First-principles data

HSE06 on r2SCAN geometries gives an In atom (bonded to 6 O at 2.12 to 2.28 Å) (the lower in coupling of 2 such) in amorphous 4:1:1 indium-gallium-zinc oxide (defect-free, melt-quenched sample 6) (remark: such values missed their lab check, which had only other elements; a learned potential made the glass) a ¹¹⁵In nuclear quadrupole coupling constant (C_Q) of 153 MHz.

r2SCAN predicts that an In atom (neighbours O at 2.06, 2.19, 2.21 and 2.39 Å; H at 1.77 Å; nearest metal Zn at 3.18 Å; 1.72 Å from the defect) at an O vacancy holding one H (charge +1; as H on metal; the missing O was bonded to 1 In, 1 Ga and 1 Zn; nearest metals In at 1.7 Å, Zn at 2.1 Å, Ga at 2.4 Å, In at 3.2 Å and In at 3.4 Å) in amorphous 2:3:1 indium-gallium-zinc oxide (remark: such values missed their lab check, which had only other elements; a learned potential made the glass; includes a lasting rearrangement of the glass) has a ¹¹⁵In nuclear quadrupole coupling constant (C_Q) of -369 MHz and a quadrupolar asymmetry of 0.49.

LAK on r2SCAN geometries gives an In atom (with a share of the trapped electrons; neighbours O at 2.09, 2.17, 2.17, 2.23 and 2.35 Å; nearest metal Ga at 2.73 Å; 4.86 Å from the defect) at interstitial H (charge -1; as a hydroxyl; nearest metals Ga at 2.4 Å, Ga at 2.5 Å, Ga at 2.5 Å, In at 2.9 Å and Ga at 3.2 Å) in amorphous InGaO_x (In/Ga = 1/2) (remark: such values missed their lab check, which had only other elements; a learned potential made the glass; metals trap two of the electrons, and in HSE06 such forms are almost never as stable as charge +1) a ¹¹⁵In nuclear quadrupole coupling constant (C_Q) of -116 MHz and a quadrupolar asymmetry of 0.28.

LAK on r2SCAN geometries gives an In atom (bonded to 6 O; to 7 O without the defect; 2.64 Å from the defect) at an O vacancy holding one H (charge +1; as H on metal; the missing O was bonded to 4 In; nearest metals In at 2.0 Å, In at 2.2 Å, In at 2.3 Å, In at 2.6 Å and In at 3.6 Å) in amorphous InGaO_x (In/Ga = 2/1) (remark: such values missed their lab check, which had only other elements; a learned potential made the glass) a ¹¹⁵In nuclear quadrupole coupling constant (C_Q) of -235 MHz.

r2SCAN predicts that an In atom (bonded to 5 O; 3.93 Å from the defect) at interstitial H (charge -1; as a hydroxyl; nearest metals Zn at 2.6 Å, In at 2.6 Å, In at 2.9 Å, In at 2.9 Å and In at 3.0 Å) in amorphous 2:1:2 indium-gallium-zinc oxide (remark: such values missed their lab check, which had only other elements; a learned potential made the glass; it may ionize in a larger cell; metals trap two of the electrons, and in HSE06 such forms are almost never as stable as charge +1) has a ¹¹⁵In nuclear quadrupole coupling constant (C_Q) of 195 MHz and a quadrupolar asymmetry of 0.47.

HSE06 on r2SCAN geometries gives an In atom (bonded to 6 O; 3.10 Å from the defect) at interstitial H (charge -1; as a hydroxyl; nearest metals Ga at 2.3 Å, Ga at 2.4 Å, In at 2.8 Å, In at 3.0 Å and In at 3.1 Å) in amorphous InGaO_x (In/Ga = 3/1) (remark: such values missed their lab check, which had only other elements; a learned potential made the glass; it may ionize in a larger cell; metals trap two of the electrons, and in HSE06 such forms are almost never as stable as charge +1) a ¹¹⁵In nuclear quadrupole coupling constant (C_Q) of 99 MHz.

r2SCAN predicts that an In atom (neighbours O at 2.05, 2.08, 2.10, 2.12 and 2.17 Å; nearest metal Zn at 3.13 Å; 2.7 Å from the defect) at an O vacancy (charge +2; the missing O was bonded to 4 In; nearest metals In at 2.3 Å, In at 2.7 Å, In at 2.7 Å, In at 2.8 Å and In at 3.4 Å) in amorphous InZnO_x (In/Zn = 5/1) (remark: such values missed their lab check, which had only other elements; a learned potential made the glass) has a ¹¹⁵In nuclear quadrupole coupling constant (C_Q) of 261 MHz and a quadrupolar asymmetry of 0.52.

LAK on r2SCAN geometries predicts that an In atom (bonded to 6 O; 2.49 Å from the defect) at interstitial H (charge -1; as a hydroxyl; nearest metals Zn at 2.3 Å, In at 2.4 Å, In at 2.5 Å, In at 3.0 Å and In at 3.2 Å) in amorphous 3:1:1 indium-gallium-zinc oxide (remark: such values missed their lab check, which had only other elements; a learned potential made the glass; it may ionize in a larger cell; metals trap two of the electrons, and in HSE06 such forms are almost never as stable as charge +1) has a ¹¹⁵In nuclear quadrupole coupling constant (C_Q) of -166 MHz.

r2SCAN predicts that an In atom (bonded to 6 O; 3.99 Å from the defect) at an O vacancy holding one H (charge +1; as H on metal; the missing O was bonded to 3 In; nearest metals In at 2.1 Å, In at 2.2 Å, In at 2.5 Å, Zn at 3.1 Å and Zn at 3.1 Å) in amorphous InZnO_x (In/Zn = 2/1) (remark: such values missed their lab check, which had only other elements; a learned potential made the glass) has a ¹¹⁵In nuclear quadrupole coupling constant (C_Q) of -241 MHz and a quadrupolar asymmetry of 0.22.

HSE06 on r2SCAN geometries gives an In atom (with a share of the trapped electrons; neighbours O at 2.14, 2.16, 2.29 and 2.41 Å; nearest metal Ga at 2.66 Å; 1.81 Å from the defect) at an O vacancy (charge 0; the missing O was bonded to 1 In and 2 Ga; nearest metals In at 1.8 Å, Ga at 1.8 Å, Ga at 3.0 Å, Ga at 3.1 Å and Ga at 3.5 Å) in amorphous In-Ga oxide (In:Ga = 1:5) (remark: such values missed their lab check, which had only other elements; a learned potential made the glass) a ¹¹⁵In nuclear quadrupole coupling constant (C_Q) of -326 MHz and a quadrupolar asymmetry of 0.33.

HSE06 on r2SCAN geometries gives an In atom (bonded to 5 O; 3.72 Å from the defect) at interstitial H (charge -1; as a hydroxyl; nearest metals In at 2.6 Å, In at 2.7 Å, In at 2.7 Å, In at 2.8 Å and In at 2.9 Å) in glassy In<sub>2</sub>O<sub>3</sub> (remark: such values missed their lab check, which had only other elements; a learned potential made the glass; it may ionize in a larger cell; metals trap two of the electrons, and in HSE06 such forms are almost never as stable as charge +1; includes a lasting rearrangement of the glass) a ¹¹⁵In nuclear quadrupole coupling constant (C_Q) of -239 MHz.

r2SCAN predicts that an In atom (bonded to 5 O at 2.07 to 2.31 Å) in amorphous In-Zn oxide (In:Zn = 1:2) (defect-free, quenched sample 6) (remark: such values missed their lab check, which had only other elements; a learned potential made the glass; the sign means little, as η is near 1) has a ¹¹⁵In nuclear quadrupole coupling constant (C_Q) of -190 MHz and a quadrupolar asymmetry of 0.94.

LAK on r2SCAN geometries predicts that an In atom (bonded to 5 O; 2.60 Å from the defect) at interstitial H (charge +1; as a hydroxyl; nearest metals Zn at 2.6 Å, In at 2.6 Å, In at 2.7 Å, Zn at 2.9 Å and Ga at 3.2 Å) in melt-quenched amorphous InGaZnO<sub>4</sub> (quench rate 270 K/ps) (remark: such values missed their lab check, which had only other elements; a learned potential made the glass; includes a lasting rearrangement of the glass; the sign means little, as η is near 1) has a ¹¹⁵In nuclear quadrupole coupling constant (C_Q) of 109 MHz.

LAK on r2SCAN geometries predicts that an In atom (bonded to 5 O; 3.96 Å from the defect) at an O vacancy with one H 3.9 Å away (charge -1; as H on metal; the missing O was bonded to 2 Ga and 1 Zn; the metals nearest to the vacant site are Ga at 1.3 Å, Ga at 2.1 Å, In at 2.1 Å, Ga at 3.3 Å and Ga at 3.4 Å) in amorphous 1:2:1 indium-gallium-zinc oxide (remark: such values missed their lab check, which had only other elements; a learned potential made the glass; metals trap two of the electrons, and in HSE06 such forms are almost never as stable as charge +1) has a ¹¹⁵In nuclear quadrupole coupling constant (C_Q) of 289 MHz.

LAK on r2SCAN geometries gives an In atom (bonded to 5 O; 3.85 Å from the defect) at an O vacancy (charge 0; the missing O was bonded to 1 In and 2 Zn; nearest metals Zn at 1.6 Å, Zn at 1.6 Å, In at 2.1 Å, Zn at 2.8 Å and In at 3.0 Å) in amorphous In-Ga-Zn oxide (In:Ga:Zn = 1:1:2) (remark: such values missed their lab check, which had only other elements; a learned potential made the glass; the sign means little, as η is near 1) a ¹¹⁵In nuclear quadrupole coupling constant (C_Q) of -160 MHz.

r2SCAN gives an In atom (bonded to 6 O at 2.08 to 2.27 Å) in amorphous In-Zn oxide (In:Zn = 1:1) (defect-free, quenched sample 7) (remark: such values missed their lab check, which had only other elements; a learned potential made the glass) a ¹¹⁵In nuclear quadrupole coupling constant (C_Q) of -213 MHz and a quadrupolar asymmetry of 0.31.

HSE06 on r2SCAN geometries predicts that an In atom (bonded to 5 O at 2.10 to 2.19 Å) in amorphous 2:1:3 indium-gallium-zinc oxide (defect-free, melt-quenched sample 7) (remark: such values missed their lab check, which had only other elements; a learned potential made the glass) has a ¹¹⁵In nuclear quadrupole coupling constant (C_Q) of 274 MHz.

LAK on r2SCAN geometries predicts that an In atom (bonded to 5 O; 3.96 Å from the defect) at interstitial H (charge +1; as a hydroxyl; nearest metals Ga at 2.4 Å, In at 2.8 Å, Ga at 2.8 Å, Ga at 3.0 Å and In at 3.1 Å) in amorphous 1:4:1 indium-gallium-zinc oxide (remark: such values missed their lab check, which had only other elements; a learned potential made the glass) has a ¹¹⁵In nuclear quadrupole coupling constant (C_Q) of 392 MHz.

LAK on r2SCAN geometries gives an In atom (bonded to 5 O; 3.61 Å from the defect) at an O vacancy (charge +2; the missing O was bonded to 2 In and 2 Zn; nearest metals In at 2.1 Å, Zn at 2.2 Å, In at 2.6 Å, Zn at 2.8 Å and In at 3.4 Å) in amorphous In-Ga-Zn oxide (In:Ga:Zn = 5:1:3) (remark: such values missed their lab check, which had only other elements; a learned potential made the glass) a ¹¹⁵In nuclear quadrupole coupling constant (C_Q) of 122 MHz.

HSE06 on r2SCAN geometries gives an In atom (bonded to 5 O at 2.05 to 2.35 Å) in amorphous In-Ga-Zn oxide (In:Ga:Zn = 5:1:6) (defect-free, quenched sample 5) (remark: such values missed their lab check, which had only other elements; a learned potential made the glass) a ¹¹⁵In nuclear quadrupole coupling constant (C_Q) of -239 MHz.

r2SCAN gives an In atom (with a share of the trapped electrons; neighbours O at 2.14, 2.15, 2.17 and 2.30 Å; nearest metal In at 3.00 Å; 1.72 Å from the defect) at an O vacancy (charge 0; the missing O was bonded to 4 In; nearest metals In at 1.7 Å, In at 2.0 Å, In at 2.5 Å, In at 2.9 Å and Zn at 3.7 Å) in amorphous 10:1:1 indium-gallium-zinc oxide (remark: such values missed their lab check, which had only other elements; a learned potential made the glass) a ¹¹⁵In nuclear quadrupole coupling constant (C_Q) of 132 MHz and a quadrupolar asymmetry of 0.68.

LAK on r2SCAN geometries gives an In atom (bonded to 5 O; 3.99 Å from the defect) at interstitial H (charge -1; as H on metal; nearest metals Zn at 1.7 Å, Zn at 1.7 Å, Zn at 2.6 Å, In at 2.6 Å and In at 3.3 Å) in amorphous InZnO_x (In/Zn = 1/5) (remark: such values missed their lab check, which had only other elements; a learned potential made the glass; usually not the lowest form at this charge) a ¹¹⁵In nuclear quadrupole coupling constant (C_Q) of 180 MHz.

LAK on r2SCAN geometries gives an In atom (bonded to 7 O; to 6 O without the defect; 2.64 Å from the defect) at interstitial H (charge -1; as a hydroxyl; nearest metals Zn at 2.5 Å, In at 2.6 Å, Zn at 2.9 Å, In at 2.9 Å and Zn at 3.4 Å) in amorphous 1:1:4 indium-gallium-zinc oxide (remark: such values missed their lab check, which had only other elements; a learned potential made the glass; metals trap two of the electrons, and in HSE06 such forms are almost never as stable as charge +1; includes a lasting rearrangement of the glass) a ¹¹⁵In nuclear quadrupole coupling constant (C_Q) of 133 MHz.

r2SCAN predicts that an In atom (bonded to 4 O at 2.01 to 2.10 Å) in amorphous InZnO_x (In/Zn = 1/3) (defect-free, melt-quenched sample 5) (remark: such values missed their lab check, which had only other elements; a learned potential made the glass) has a ¹¹⁵In nuclear quadrupole coupling constant (C_Q) of 285 MHz and a quadrupolar asymmetry of 0.67.

r2SCAN gives an In atom (bonded to 5 O and 1 H; to 6 O without the defect; 1.91 Å from the defect) at interstitial H (charge -1; as H on metal; nearest metals In at 1.8 Å, In at 1.9 Å, Zn at 2.7 Å, Zn at 3.0 Å and In at 3.2 Å) in amorphous 2:1:1 indium-gallium-zinc oxide (remark: such values missed their lab check, which had only other elements; a learned potential made the glass; usually not the lowest form at this charge) a ¹¹⁵In nuclear quadrupole coupling constant (C_Q) of -144 MHz and a quadrupolar asymmetry of 0.81.